DFT results

Task: estimate the PBEsol ΔSCF on r2SCAN+rVV10 geometries result for a surface Ta atom (bonded to 10 Ta, and to C of the adsorbate; level with the adsorbate-free surface's top heavy atom) beside the adsorbed product of the step AlMe2* → AlMe* + Me* (earlier: AlMe3 monomer dissociates at its bond to Me) on clean (110) surface of tantalum (coverage 0.81 per nm²) (remark: its lab check passed, but had no case like this; the product may have lower forms).
Answer: BE(Ta 4f7/2) relative to the Fermi edge with single-line experimental calibration 21.91 eV and Ta 4f7/2 binding energy shift relative to the substrate peak 0.34 eV